{"compound": "Na4F", "space_group": "#166", "system": "(10-14) surface plane", "method": "r2SCAN meta-GGA", "surface energy [J/m²]": 0.24}
{"compound": "CsTlP2S6", "space_group": "#44", "system": "(1 1 2) surface plane", "method": "r2SCAN meta-GGA", "surface energy [J/m²]": 0.11}
{"compound": "Sc3ZnAl7Ge", "space_group": "#63", "system": "(0 1 0) surface plane", "method": "r2SCAN meta-GGA", "surface energy [J/m²]": 1.00}
{"compound": "Li2BeSiO4", "space_group": "#14", "system": "(0 3 1) surface plane", "method": "r2SCAN meta-GGA", "surface energy [J/m²]": 0.86}
{"compound": "KNaCu6S4", "space_group": "C2/m", "system": "(10-1) surface", "method": "r²SCAN+rVV10", "surface energy [J/m²]": 0.56}
{"compound": "AlP", "space_group": "#186", "system": "(10-10) surface plane", "method": "r²SCAN+rVV10", "surface energy [J/m²]": 1.31}
{"compound": "PtSnO4", "space_group": "#113", "system": "(2 1 0) surface plane", "method": "r2SCAN meta-GGA", "remark": "may be polar", "surface energy [J/m²]": 1.79}
{"compound": "VO2", "space_group": "#87", "system": "(1 1 0) surface plane", "method": "r2SCAN meta-GGA", "surface energy [J/m²]": 0.63}
{"compound": "Mo3Re2C4", "space_group": "#160", "system": "(01-12) surface plane", "method": "r2SCAN meta-GGA", "surface energy [J/m²]": 3.39}
{"compound": "Li2CaO", "space_group": "#129", "system": "(0 0 1) surface plane", "method": "r2SCAN meta-GGA", "surface energy [J/m²]": 0.45}
{"compound": "Li6LaAs3", "space_group": "#166", "system": "(0001) surface plane", "method": "r2SCAN meta-GGA", "remark": "may be polar", "surface energy [J/m²]": 0.70}
{"compound": "Au2SiTe3", "space_group": "#9", "system": "(0 1 0) surface plane", "method": "r²SCAN+rVV10", "surface energy [J/m²]": 0.38}